Simulation summary

compound & space group & system & method & result \\
\hline
PtPd5 & P-6m2 & iron replacing palladium (site 2 of 3), 1/45 substitution & PBEsol & density of states within about 0.4 eV of the Fermi level 1.719 states/eV per atom; spin polarisation near the Fermi level -5.81 %; net spin moment of the cell 10.48 μB; largest spin moment on one atom 3.407 μB \\
RuAl5 & I4/mcm & - & MS-B86bl & density of states within about 0.4 eV of the Fermi level 0.450 states/eV per atom \\
L12 Pt3Ag & Pm-3m & calcium replacing silver, 1/8 substitution & HSE06 & density of states within about 0.4 eV of the Fermi level 0.632 states/eV per atom \\
La3Pd2Sn4 & C2/m & lutetium replacing lanthanum (8-fold site), 1/12 substitution & PBEsol & density of states within about 0.4 eV of the Fermi level 0.578 states/eV per atom \\